Compound  Space group  System  Method  Remark  Result
gas-phase oxygen transfer Rh(C2H4)2(acac) + N2O → RhO(C2H4)2(acac) + N2  -  acac: acetylacetonate  transition-state theory with Eckart tunneling on r2SCAN-D4//ωB97X-D3(BJ)  the same calculation in ωB97M-V missed its lab check on rates; needs a change of spin, so may be far slower; a far lower saddle may exist  log10 k_HPL (triplet pathway, T = 100 °C, k in cm³/molecule/s) -34.8; log10 k_HPL (triplet pathway, T = 200 °C, k in cm³/molecule/s) -30.0; log10 k_HPL (triplet pathway, T = 300 °C, k in cm³/molecule/s) -26.9; log10 k_HPL (triplet pathway, T = 400 °C, k in cm³/molecule/s) -24.7
a-InGaZnO (In:Ga:Zn = 3:1:1)  -  In atom (neighbours O at 2.12, 2.14, 2.18, 2.20, 2.28 and 2.32 Å; nearest metal Zn at 3.31 Å), no defects, quench #5  DFT (r2SCAN)  not checked against measurements; a learned potential made the glass  In 1s XPS binding energy shift (initial-state approximation) referenced to the mean of all In sites in the defect-free film -0.17 eV
reaction Ru(cymene)(chd)* → Ru(cyclo[CH2CHCHCHCHCH])(cymene)* + H* on Ru(0001)  -  chd: 1,3-cyclohexadiene, cymene: p-cymene  harmonic transition-state theory on optB88-vdW//rev-vdW-DF2  the same calculation in rev-vdW-DF2 missed its lab check on barriers; an adsorbate's ring lies on the surface, and has nearly left its metal  base-10 logarithm of the per-site reverse rate constant in s⁻¹ at 300 °C and unit coverages -13.9
gaseous InMe(OiPr)  -  name: isopropoxo(methyl)indium  G0W0@ωB97X-D3(BJ)//ωB97X-D3(BJ)  not checked against measurements  vertical ionization energy from occupied level 7 (counted from the HOMO, degenerate levels as one) 12.5 eV; vertical ionization energy from occupied level 8 (counted from the HOMO, degenerate levels as one) 13.5 eV; vertical ionization energy from occupied level 9 (counted from the HOMO, degenerate levels as one) 13.7 eV; vertical ionization energy from occupied level 10 (counted from the HOMO, degenerate levels as one) 14.0 eV; vertical ionization energy from occupied level 11 (counted from the HOMO, degenerate levels as one) 14.4 eV; vertical ionization energy from occupied level 12 (counted from the HOMO, degenerate levels as one) 15.0 eV
outward diffusion of F at the Si/Ti-terminated C54-TiSi2(131) surface  -  axes a < b < c, the most weakly bound atom of an adsorbed layer of 9.5 F atoms/nm² (7 per cell), with the others left on the surface, from its most stable site up to 2.15 Å deep to that on the surface  RPBE on rescaled rev-vdW-DF2 geometries  not checked against measurements; metastable, as a structure with a displaced host atom lies over 1 eV lower; the saddle leads to a state with another adatom moved  overall energy barrier without zero-point correction 0.00 eV
scandium trialuminide  #221  Brᵢ diffusion, stable configuration: substitutional Br on the Al sublattice plus the ejected Al atom  RPBE + harmonic transition-state theory on rescaled r2SCAN geometries and vibrations  not checked against measurements; the small cell strains the saddle, raising its energy; most of the impurity would be trapped at vacancies, so a measured diffusivity would be lower  log₁₀[D(100 °C)/(m² s⁻¹)] -26.0; log₁₀[D(400 °C)/(m² s⁻¹)] -17.8; log₁₀[D(800 °C)/(m² s⁻¹)] -14.0; activation energy for diffusion from the Arrhenius slope at 400 °C 1.37 eV; base-10 logarithm of the Arrhenius prefactor for diffusion in m²/s at 400 °C -7.5
Hf(C₂H₄NO₂)(OH)(H₂O)₄²⁺ (aq)  -  pentagonal bipyramidal, singlet, ligand bound by 1 O on N and 1 carbonyl O, protonated at amide N; ligand, in any protonation state: acetohydroxamate  ωB97M-V/SMD//B3LYP-D4 with no outer waters  -  Wiberg bond order from Hf to the ligand's O on N 0.61; Wiberg bond order from hafnium to the ligand's carbonyl O 0.49; Hf–OH Wiberg bond index 1.05; Hf–Ow Wiberg bond index (min) 0.34; largest Hf–O(water) Wiberg bond index 0.39
tetragonal (P42/nmc) Hf0.25Zr0.75O2 with Ti on 3.12% of the cation sites  -  stress-free, one quasi-random Zr24Hf7TiO64 cell  HSE06 on r2SCAN+rVV10 geometries  the same calculation in r2SCAN+rVV10 missed its lab check  relative energy with respect to the ferroelectric Pca2_1 phase 34.5 meV per formula unit
pristine AlN(101̄0)  -  etch step CF4(g) → CF2 (on 1 N) + 2 F (each on 1 Al), with the surface's Al-N formed, and Al-N parted (CF4 breaking its C-F bond), 0.93 nm² slab model  r2SCAN+rVV10  crowded by its periodic images; charges from the smooth valence density  Bader charge of the reacting Al atom at the transition state 2.44 e; Bader charge of the reacting N atom at the transition state -2.31 e; Bader charge of the reacting C atom at the transition state 2.22 e; Bader charge of the reacting F atom at the transition state -0.80 e
inward diffusion of F at the Si/Ti-terminated Ti5Si3(0001) surface  -  2.1 F atoms/nm², from its most stable site on the surface to that up to 2.15 Å deep  RPBE + harmonic transition-state theory on rescaled rev-vdW-DF2 geometries and vibrations  not checked against measurements; not fully relaxed  common logarithm of the first-order rate constant (s⁻¹) at 200 °C -9.0; common logarithm of the first-order rate constant (s⁻¹) at 300 °C -5.2; common logarithm of the first-order rate constant (s⁻¹) at 400 °C -2.6
amorphous gallium zinc oxide with an atomic Ga:Zn ratio of 1:5  -  Zn atom (bonded to 3 O; to 4 O without the defect; 1.43 Å from the defect) at an O vacancy with one H 2.6 Å away (charge -1; as H on metal; the missing O was bonded to 1 Ga and 2 Zn; the metals nearest to the vacant site are Zn at 1.4 Å, Zn at 1.5 Å, Zn at 1.8 Å, Ga at 2.5 Å and Zn at 2.9 Å)  DFT (r2SCAN)  not checked against measurements; a learned potential made the glass; it may ionize in a larger cell; metals trap two of the electrons, and in HSE06 such forms are almost never as stable as charge +1; without the cell's charged background, about 0.2 eV higher per unit of positive charge; with the core hole its sign may differ  Zn 1s XPS binding energy shift (initial-state approximation) referenced to the mean of all Zn sites in the defect-free film 0.43 eV; initial-state contribution to the Zn 1s binding energy shift, referenced to the same atom with no defect present 0.74 eV
silicon carbide  #216  C primary knock-on atom (PKA), struck atom bonded to 4 Si, 35.7 eV transferred, single event, 184 atoms per cell, 0 K, initial momentum along [-0.2 -1 -0.57], 29° off the direction to a bonded atom, Si lying 1.6 Å downrange at a lateral offset of 0.9 Å  RPBE on r2SCAN geometries  not checked against measurements  stored energy E_stored of the displacement damage after structural relaxation 5.94 eV
C  Fd-3m  Ni on C's site, charge -2, spin 1, about C3v symmetry, nucleus: C with 4 C at 1.53 to 1.55 Å, 3.92 Å from the atom with the most spin, mean of 6 alike  r2SCAN on HSE06 geometries  in a test radical the isotropic part was over 25% off the all-electron value  carbon-13 contact hyperfine coupling 14.8 MHz; ¹³C anisotropic hyperfine parameter b (A∥ = a + 2b) 1.37 MHz
zinc oxide  -  sodium at the zinc position adjacent to a vacant oxygen site, spin state with total moment 1 μB for defect charge 0 and 0 μB for defect charge -1  HISS  one charge is never the lowest (negative U)  total mass-weighted distortion ΔQ (0/-1) 5.49 amu^½ Å; maximum atomic displacement between charge states 0 and -1 0.41 Å
h-BN  P63/mmc  C on N's site, at the measured lattice, charge +1, atom: C with 3 B at 1.53 Å, part of the defect  DFT (r2SCAN)  -  ground-state Bader charge of C -1.85 e
gallium nitride  -  arsenic at the nitrogen position adjacent to fluorine at the nitrogen position, charge +1, spin 1/2, about C1 symmetry, nucleus: Ga with 3 N at 1.93 to 1.94 Å and 1 As at 2.31 Å, 3.69 Å from the atom with the most spin  hybrid DFT (HSE06)  this charge is never the stable one; the isotropic part lacks core polarization  ⁶⁹Ga A-tensor eigenvalue of least magnitude 40.7 MHz; ⁶⁹Ga principal hyperfine coupling constant (second largest in magnitude) 40.9 MHz; principal value of A(⁶⁹Ga) with the greatest magnitude 49.7 MHz
interstitial Mn in a-SiCN:H with 39 at.% H  -  EF = (E_VBM + E_CBM)/2  DD-PBE0 on r2SCAN geometries  not checked against measurements; the glass is a bond-switching model; no lower charge was tried  most stable charge state 0.00 e
indium phosphide  -  molybdenum at the indium position, most favourable atomic arrangement for each defect charge  DD-r2SCAN  the spin is unsure  isotropic elastic dipole in charge state 0 (positive for lattice expansion) -4.4 eV
the reaction Al(CH3)2F* → Al(CH3)F* + CH3* on Pt(111)  -  -  rev-vdW-DF2  this method missed its lab check; further bonds break past the saddle  TS energy vs. gas-phase reactant -2.30 eV
Pca2₁ Hf₀.₅Zr₀.₅O₂ with 6.25% Sn on the cation sites  -  epitaxially strained to the (001) plane of the polar phase at -2% biaxial strain, in its own lowest-energy orientation, single Hf₁₅Zr₁₅Sn₂O₆₄ SQS  r2SCAN+rVV10  not checked against measurements  shortest edge length of the pseudo-cubic unit cell 4.936 Å; intermediate pseudocubic lattice constant 5.150 Å; largest of the three pseudocubic cell lengths 5.274 Å
an O vacancy near the interface of amorphous La2O3 on amorphous HfO2  -  4.9 Å into the amorphous La2O3 from interface 1, at a site bonded to 4 La  TASK  one site in one model; the glass itself may hold the carrier; the same calculation in HSE06 missed its lab check  Et − Ev (0/-1), a-La₂O₃ 3.86 eV; Et − Ev (-1/-2), a-La₂O₃ 4.22 eV
alpha-quartz silica  -  phosphorus at the silicon position adjacent to tin at the silicon position, overall spin moment 1 μB when the defect charge is 0, 0 μB when it is -1, metastable arrangement when it is -1  DFT (r2SCAN)  such barriers missed their lab check, and real ones can be far lower  classical electron-capture energy barrier from the crossing of the configuration-coordinate curves, initial charge 0 0.12 eV; Marcus barrier for electron capture in charge state 0 0.10 eV; hole capture barrier Eb (classical, CCD, initial charge state q = -1) 2.44 eV; Marcus-theory energy barrier to hole capture, initial charge -1 1.46 eV
free-standing 6-cation-layer film of hexagonal P-3m1 La₂O₃ with (0001) faces  -  indexed on a 3.9 × 3.9 × 6.1 Å cell, 2×2 cell, bare, doped with 2 N for O and 1 O vacancy per 53 Å² cell, dopants in the outermost cation layer  r2SCAN on r2SCAN+rVV10 geometries  the same calculation in r2SCAN+rVV10 missed its lab check  segregation energy relative to the middle of the film (negative if favorable) -0.204 eV per N
the gas-phase dissociation Pt(MeCp)Me2(NH2)⁻ (rearranged) → PtMe2(NH2) + MeCp⁻  -  -  ωB97M-V//ωB97X-D3(BJ)  not checked against measurements  ΔE of dissociation at 0 K 1.95 eV